Simulation summary

When the homogeneous gas-phase protolytic reaction between SiH$_2$ClN(CH$_3$)$_2$ and HCl producing SiHCl$_2$N(CH$_3$)$_2$ and H$_2$ is calculated with ωB97M-V//ωB97X-D3(BJ), the Eckart-barrier tunneling enhancement factor at the highest saddle point at 100 °C is 1.4, the Eckart-barrier tunneling enhancement factor at the highest saddle point at 200 °C is 1.2, the Eckart-barrier tunneling enhancement factor at the highest saddle point at 300 °C is 1.1 and the Eckart-barrier tunneling enhancement factor at the highest saddle point at 400 °C is 1.1.

We ran RPBE//r2SCAN+rVV10 on the etch step Cl2(g) → Cl (on a further I) + Cl (on the site's own Ge), with none of the surface's bonds parted, and I-I formed (the first reaction of Cl2 near the Ge-Ge dimer bond of (*Ge)2(*GeI)GeI) on I-terminated Ge(100)-(2×1), one I per dimer atom (surface unit cell of 1.28 nm²) (remark: not checked against measurements) and found that its reactant adsorption energy before reaction (negative means binding) is 0.07 eV and its energy of reaction, separated reactants to product is 1.26 eV.

When an O atom (bonded to 3 Ga; 3.15 Å from the defect) at interstitial H (charge +1; as a hydroxyl; nearest metals Ga at 2.4 Å, Ga at 2.5 Å, Ga at 2.7 Å, Ga at 3.0 Å and Ga at 3.5 Å) in amorphous Ga$_2$O$_3$ is calculated with HSE06 on r2SCAN geometries (remark: such values missed their lab check; a learned potential made the glass; includes a lasting rearrangement of the glass), the oxygen-17 quadrupolar coupling C_Q is 6.20 MHz.

We ran DFT (r2SCAN) on an extra H atom in amorphous W2C (in one cell, at the highest saddle of the easiest endless path, with nearby atoms W 1.75, W 1.84, W 2.12 Å away) (remark: a learned potential made the glass) and found that its atoms-in-molecules (AIM) net charge on the H atom is -0.41 e, its approximate partial volume of H is 1.6 Å3 and its maximum host-atom displacement (C atom) is 0.42 Å.

When the reaction Hf-O + HBr → Hf-Br + H-O of one molecule with one Hf-O bond in a-HfSiO$_4$ (lowest value found among bonds of this type) is calculated with rev-vdW-DF2 on r2SCAN+rVV10 geometries (remark: the same calculation in r2SCAN+rVV10 missed its lab check on reaction energies; a learned potential made the glass; the search is unsure in glasses with a metal; the attacked bond doesn't fully break), the net reaction energy E$_{rxn}$ (reference: molecule in vacuum and empty glass matrix, negative values favorable) is -1.06 eV.

We ran RPBE on rescaled rev-vdW-DF2 geometries on S penetration into Ta(110) (1.6 × 10¹⁴ S atoms/cm², from the preferred adsorption site to the preferred site up to 2.15 Å below the surface) (remark: not checked against measurements; the saddle leads to a state with a displaced host atom) and found that its overall activation barrier E$_a$ (not ZPE-corrected) is 3.40 eV.

When interstitial boron in zinc-blende boron nitride (spin magnetic moments of 1 and 0 μB in charge states 0 and -1, respectively) is calculated with hybrid DFT (HSE06) (remark: such barriers missed their lab check, and real ones can be far lower), the classical activation energy for electron capture at charge 0, from the CC diagram is 0.36 eV and the Marcus electron-capture barrier, q = 0 is 0.33 eV.

When O bound to the Si vacancy in tantalum disilicide (TaSi$_2$) (space group P6$_2$22) (O coordinated by 1 Si, vacancy formation energy included, O referenced to gas-phase O$_2$ and removed Si to elemental Si) is calculated with DFT (r2SCAN) (remark: not checked against measurements), the dissolution energy neglecting zero-point vibrations is 0.19 eV and the dissolution energy including zero-point vibrational energy is 0.22 eV.

We ran DFT (r2SCAN) on an extra Ni atom in amorphous Y2O3 (charge +1, mean over cells) (remark: not checked against measurements; a learned potential made the glass; a lower path may be missing) and found that its energy barrier to migrate 10 Å from the most stable site is 2.51 eV.

We ran DFT (r2SCAN) on an O atom (bonded to 3 Ga; 3.93 Å from the defect) at interstitial H (charge +1; as a hydroxyl; nearest metals Ga at 2.3 Å, Ga at 2.3 Å, Ga at 2.5 Å, Ga at 3.3 Å and Ga at 3.3 Å) in amorphous GaZnO_x (Ga/Zn = 5/1) (remark: not checked against measurements; a learned potential made the glass; without the cell's charged background, about 0.2 eV higher per unit of positive charge; with the core hole its sign may differ) and found that its O 1s XPS binding energy shift (initial-state approximation) referenced to the mean of all O sites in the defect-free film is 0.01 eV and its ΔE$_B$(O 1s, initial state) with respect to the same site in the defect-free cell is 0.07 eV.

We ran harmonic transition-state theory on r2SCAN+rVV10//rev-vdW-DF2 on cleavage of Si$_2$H$_6$* to 2 SiH$_3$* on Ni/Si-terminated NiSi(111) at 2.6 PF$_3$ nm⁻² precoverage (1.16 nm² surface supercell) (remark: the same calculation in rev-vdW-DF2 missed its lab check on clean surfaces' barriers; the surface itself rearranges; the layer rearranges into a higher form than its reference, and a lower one may exist; any barrier to entering the layer is left out) and found that its log10 of the reactive uptake coefficient at 300 °C, excluding site blocking by the layer is -6.1.

We ran ωB97M-V//ωB97X-D3(BJ) on the homogeneous gas-phase protolytic reaction between BCl$_3$ and PH$_3$ producing BCl$_2$PH$_2$ and HCl and found that its Eckart-barrier tunneling enhancement factor at the highest saddle point at 100 °C is 2.4, its Eckart-barrier tunneling enhancement factor at the highest saddle point at 200 °C is 1.7, its Eckart-barrier tunneling enhancement factor at the highest saddle point at 300 °C is 1.4 and its Eckart-barrier tunneling enhancement factor at the highest saddle point at 400 °C is 1.3.

When interstitial chromium in ordered ZnSe$_{0.25}$S$_{0.75}$ (space group P-43m) (alloy with an ordered atomic arrangement) is calculated with r2SCAN with HSE06 band edges (remark: a lower state may be missing; less sure for a partly filled d or f shell; a charge may not be stable; an unsure finite-size correction; the host's gap may be too narrow), the trap level E$_t$ − E$_v$ (+3/+2) is 0.13 eV and the trap depth E$_c$ − E$_t$ (+3/+2) is 2.90 eV.

When the dissociation of adsorbed SiH$_3$CH$_3$ into adsorbed SiH$_2$CH$_3$ and H on the Br-covered, Si-terminated NbSi$_2$(10-12) surface (6.5 Br nm⁻²) (1.53 nm² surface supercell) is calculated with harmonic transition-state theory on r2SCAN+rVV10//rev-vdW-DF2 (remark: the same calculation in rev-vdW-DF2 missed its lab check on clean surfaces' barriers; the surface itself rearranges), the log10 of the backward rate constant in site⁻¹ s⁻¹ at 300 °C and unit coverages is 4.3 and the log10 of the reactive uptake coefficient at 300 °C, excluding site blocking by the layer is -8.0.

We ran DFT (r2SCAN) on wurtzite-type ZnS (stress-free, uniform polarization reversal through the layered hexagonal structure) (remark: not checked against measurements) and found that its polarization switching barrier is 348.9 meV per formula unit.

We ran DFT (r2SCAN) on an additional Ar atom in a-Ta$_4$N$_5$ (in one cell, at the most stable site, with nearby atoms N 2.53, N 2.57, Ta 2.58, N 2.69, N 2.70, N 2.77, N 2.86, Ta 3.00, Ta 3.05, Ta 3.12 Å away, without zero-point energy) (remark: not checked against measurements; a learned potential made the glass) and found that its lowest solution energy per atom vs. Ar gas is 3.38 eV.